Computed values

crystal	space group	method	result
ordered ZnSe0.5S0.5	#115	r2SCAN	E_form -0.91 eV/atom
Na3SbTe3	#198	r2SCAN+rVV10	computed band gap 1.74 eV